First-principles data

According to LAK on r²SCAN geometries, an O atom (bonded to 4 In; 2.52 Å from the defect) at an O vacancy holding one H (charge -1; as H on metal; the missing O was bonded to 4 In; nearest metals Ga at 1.6 Å, In at 2.2 Å, In at 2.3 Å, In at 2.6 Å and In at 3.7 Å) in a-InGaO (In:Ga = 3:1) (remark: such values missed their lab check; a learned potential made the glass; it may ionize in a larger cell; metals trap two of the electrons, and in HSE06 such forms are almost never as stable as charge +1) has a NQCC C_Q for ¹⁷O of 2.83 MHz. According to r²SCAN ΔSCF, a Zn atom (neighbours O at 1.97, 2.03 and 2.30 Å; H at 1.56 Å; nearest metal Zn at 2.70 Å; 1.56 Å from the defect) at interstitial H (charge -1; as H on metal; nearest metals Zn at 1.6 Å, Zn at 2.7 Å, Zn at 2.8 Å, Zn at 3.0 Å and Zn at 3.2 Å) in a-GaZnO (Ga:Zn = 1:5) (remark: not checked against measurements; a learned potential made the glass; usually not the lowest form at this charge; includes a lasting rearrangement of the glass; without the cell's charged background, about 0.2 eV higher per unit of positive charge) has a Zn 2p core-level binding energy shift relative to the Zn average in the defect-free film of 0.34 eV. At the r²SCAN level, a Zn atom (bonded to 4 O at 1.90 to 2.16 Å) in In-Ga-Zn oxide (amorphous, 5:1:6 metal atomic ratio) (pristine, quenched model 2) (remark: such values missed their lab check; a learned potential made the glass; the sign means little, as η is near 1) shows a ⁶⁷Zn C_Q of -23.2 MHz and an asymmetry parameter η of the electric field gradient tensor of 0.97. According to GGA-PBEsol, the band of the N-C stretch of C bonded to two C and N (mixed with the skeletal bend at C bonded to two C and N; C-C stretch of CH bonded to two C; one mode per cell) at the reacting site after the step aniline → NHPh* + H* (aniline dissociates at a bond to H) on uncovered (111) face of copper (supercell cross-section 0.9 nm²) (remark: not checked against measurements; the product may have lower forms) has a per-cell infrared absorption intensity for light polarized normal to the surface of 1.7 km/mol. At the HSE level, C15 RbBi₂ (geometry optimized at the r²SCAN level) (remark: without dispersion, so weakly bound layers or chains may lie too far apart) shows a ballistic conductance per unit area across the (001) plane of 0.500 ×10¹⁵ S/m², a ballistic conductance per unit area across the (110) plane of 0.508 ×10¹⁵ S/m² and a ballistic conductance per unit area across the (111) plane of 0.455 ×10¹⁵ S/m². According to HSE, Te-site Bi in free-standing 2H-MoTe₂ single layer has a charge state with the lowest formation energy at midgap EF of -1 e, a highest thermodynamically stable charge state of 0.00 e and a lower limit of the stable charge-state range of -1 e. According to r²SCAN+rVV10, a free-standing (111) film of 4 cation layers cut from polar orthorhombic (Pca21) HfO2 (polar axis c, with 1 × (F⁻ added on the positive face and O replaced by F on the negative face) per 45 Å² cell) (remark: not checked against measurements) has a mean d(M–O_4c) at the P⁻ surface of 2.17 angstrom and an average Bader charge of O bonded to 4 cations at the negative polar face of -1.33 e. At the RPBE//rev-vdW-DF2 level, the reaction Ta(NH2)Br2* → TaBr2* + NH2* on N-terminated ε-TaN(10-11) shows an energy barrier for the surface reaction from the adsorbed initial state of 0.66 eV. At the r²SCAN+rVV10 on rescaled rev-vdW-DF2 geometries level, titanium replacing one silicon atom in the topmost atomic plane of the cobalt/silicon-terminated (110) surface of CoSi₂ (remark: the same calculation in rev-vdW-DF2 missed its lab check on pure metals) shows a substitution energy of Ti for Si relative to bulk Ti and bulk Si of 0.07 eV and an impurity segregation energy, E(this site) − E(same site type 3.8 Å deep) of 0.23 eV. According to r²SCAN+rVV10, the reaction Ge-S + H2O → Ge-OH + H-S of one molecule with one Ge-S bond in a-GeS₂ (at one 2.14 Å bond picked for a low transition state and for a low product, with the attacked Ge bonded to 3 S, and the leaving S to 2 Ge at an angle of 100° to the bond, with the molecule beside it, before it reacts) (remark: a learned potential made the glass) has a Bader atomic charge Q of the attacked germanium centre of 1.58 e, an atoms-in-molecules (AIM) net charge of the leaving sulfur of -0.72 e, a Bader charge on the O atom of the molecule of -1.29 e and a q_Bader(transferred H) of 0.64 e. At the harmonic transition-state theory on rev-vdW-DF2 level, the dissociation of CH₃C(CH₂)CH₃* into CH₃C(CH)CH₃* and H* on Si-terminated hexagonal MoSi₂(101̄1) (remark: this method missed its lab check on barriers) shows a log10(k1/s⁻¹), forward step, T = 200 °C of 6.8, a log10(k1/s⁻¹), forward step, T = 300 °C of 7.8, a log10(k1/s⁻¹), forward step, T = 400 °C of 8.6, a log10 kb (s⁻¹ per site, unit coverages) at 300 °C of 8.2 and a log10 of the reactive sticking probability at 300 °C of 0.0. At the HSE level, a substitutional Sc impurity at the Si site (ScSi) in 4H-silicon carbide (#186) (4H polytype, quasicubic silicon site, -1 charge state) (remark: from a small supercell, whose images affect the defect strongly) shows a d(Sc–C) for the 3 closest C atoms of 2.08 angstrom, a k_stretch(Sc–C) for the 3 nearest C atoms of 11.8 eV/Å², a Sc–C distance (4th nearest C atom) of 2.13 angstrom and a Sc–C stretching force constant for the 4th nearest C atom of 9.8 eV/Å². According to B2GP-PLYP-D3(BJ)//ωB97X-D3(BJ), the F⁻ + SiHFCl⁺ ion-pair channel of gas-phase SiHF₂Cl under electron impact (remark: not checked against measurements) has a minimum energy thermochemically required for the reaction at 0 K of 11.42 eV. According to HSE06-D3(BJ)//r²SCAN+rVV10, the reaction Ga(C2H5)3(g) → Ga(C2H5)2* + C2H5* (dissociative adsorption; Ga(C2H5)2 goes to the N atom and C2H5 to the Al atom) at two bonded surface atoms (bare Al and bare N) on clean AlN(101̄0) surface (periodic surface cell, 1.23 nm²) (remark: not checked against measurements) has an adsorption energy before reaction (negative if bound) of -2.91 eV and an E_rxn (product vs. separated reactants) of -3.20 eV. According to HSE06 on r²SCAN+rVV10 geometries, layered hexagonal GaN alloyed with Sc (8.33% of the cation sublattice), flat layers imposed (film constrained in plane to the (0001) net of the wurtzite phase, equibiaxial strain +2%, alloy modeled by one Ga₄₄Sc₄N₄₈ SQS) (remark: not checked against measurements) has a valence band offset (this phase's VBM minus the wurtzite film's, aligned on the anions) of 0.48 eV and a conduction-band edge referenced to that of the wurtzite film, with anion-site alignment of 0.32 eV. At the r²SCAN+rVV10//rev-vdW-DF2 level, SiH3N(C(CH3)(NCH(CH3)2))(CH(CH3)2) adsorbed on Si-terminated NiSi2(111) (remark: the same calculation in rev-vdW-DF2 missed its lab check) shows an E_ads (negative if bound) of -0.68 eV and a formation energy (gas-phase reference states: CH₄, NH₃, SiH₄, H₂) of 6.72 eV.